crystal & case & functional & mean Bader charge of Hf [e] & mean Bader charge of Zr [e] & mean Bader charge of O [e] \\
\hline
polar orthorhombic (Pca21) Hf$_{0.5}$Zr$_{0.5}$O$_{2}$ & in-plane lattice fixed to the polar phase's (111) plane at +2% biaxial strain, most stable orientation of this phase, one Hf$_{16}$Zr$_{16}$O$_{64}$ special quasirandom structure & r²SCAN+rVV10 & 2.73 & 2.69 & -1.36 \\